DFT results

Compound & Symmetry & Case & Functional & Remark & Result \\
\hline
Mg$_{2}$InVN$_{4}$ & Pmn2$_{1}$ & - & DFT (r2SCAN) & without LO-TO splitting & highest Γ-point phonon frequency 816 cm⁻¹ \\
cubic strontium disilicide & - & n-type conduction & r2SCAN + spin-orbit coupling & The undoped crystal's own electrons and holes change the coefficient by 10 μV/K or more up to 10²⁰ per cm³ at 300 K, up to 10²¹ at 600 K and up to 10²¹ at 900 K, and the second set's often at heavier doping and lower temperature too. Those values, of which some even have their sign reversed, hang on the overlap, and on giving electrons and holes the same relaxation time. r2SCAN can close a real gap. HSE06 gives these bands a gap of 0.05 eV & thermoelectric power (TEP) at 600 K with doping of 1e+18 per cubic centimetre 62 μV/K; thermoelectric power (TEP) at 600 K with doping of 1e+19 per cubic centimetre 60 μV/K; thermoelectric power (TEP) at 600 K with doping of 1e+20 per cubic centimetre 39 μV/K; thermoelectric power (TEP) at 600 K with doping of 1e+21 per cubic centimetre -69 μV/K \\
Ag$_{2}$In$_{2}$TeS$_{3}$ & C2 & Ag 3d5/2 core level & hybrid DFT (HSE06) & - & VBM-referenced binding energy (BE) 365.06 eV \\
tantalum phosphide (TaP) & I4$_{1}$md & - & DFT (r2SCAN) & - & distance between the nearest tantalum and phosphorus atoms 2.52 angstrom \\
zinc fluoride (ZnF$_{2}$) & Pbcn & - & DFT (r2SCAN) & - & rms atomic displacement of zinc per Cartesian direction at 0 K 0.042 angstrom; rms atomic displacement of fluorine per Cartesian direction at 0 K 0.062 angstrom \\
octalithium plumbate (Li$_{8}$PbO$_{6}$) & R$\bar{3}$ & T/K = 300 & DFT (r2SCAN) & - & cubic-to-harmonic force ratio in percent at classical thermal displacements 19; 4ph percentage of the scattering rate of heat-carrying modes 10; off-diagonal contribution to lattice thermal conductivity in percent 22 \\
pyrite-type tin dioxide & - & - & DFT (r2SCAN) & - & dimensionless Fröhlich coupling strength for electrons 1.09; electron-polaron binding energy E$_{b}$ 63 meV; polaron mass for electrons 0.22 m₀; hole–LO-phonon Fröhlich coupling α$_{h}$ 4.88; binding energy of the hole polaron 299 meV; averaged LO-phonon energy E$_{LO}$ 57 meV \\
BaNdCuO$_{2}$(BO$_{3}$) & P4bm & T/K = 600 & DFT (r2SCAN) & - & lattice thermal conductivity along the a axis within a single 100 nm grain 1.9 W m-1 K-1; b-axis κ$_{ph}$ within one 100 nm crystallite 1.9 W m-1 K-1; lattice thermal conductivity along the c axis within a single 100 nm grain 0.90 W m-1 K-1 \\
Ba8ZrTi7O24 & I4mm & holes & HSE06 + spin-orbit coupling & - & thermoelectric power (TEP) at 600 K with doping of 1e+18 per cubic centimetre 712 μV/K; thermoelectric power (TEP) at 600 K with doping of 1e+19 per cubic centimetre 514 μV/K; thermoelectric power (TEP) at 600 K with doping of 1e+20 per cubic centimetre 316 μV/K; thermoelectric power (TEP) at 600 K with doping of 1e+21 per cubic centimetre 126 μV/K \\
CdBeSe$_{2}$ & Pna2$_{1}$ & holes & r2SCAN + spin-orbit coupling & - & thermoelectric power (TEP) at room temperature with doping of 1e+18 per cubic centimetre 469 μV/K; thermoelectric power (TEP) at room temperature with doping of 1e+19 per cubic centimetre 280 μV/K; thermoelectric power (TEP) at room temperature with doping of 1e+20 per cubic centimetre 134 μV/K; thermoelectric power (TEP) at room temperature with doping of 1e+21 per cubic centimetre 40 μV/K \\
columbite copper niobate & - & - & DFT (r2SCAN) & - & first moment of the normalized copper partial phonon density of states 199 cm⁻¹; first moment of the normalized niobium partial phonon density of states 247 cm⁻¹; first moment of the normalized oxygen partial phonon density of states 444 cm⁻¹ \\
In2ZrS3 & P21/m & - & r2SCAN+rVV10 & - & first moment of the normalized indium partial phonon density of states 60 cm⁻¹; first moment of the normalized zirconium partial phonon density of states 152 cm⁻¹; first moment of the normalized sulfur partial phonon density of states 222 cm⁻¹ \\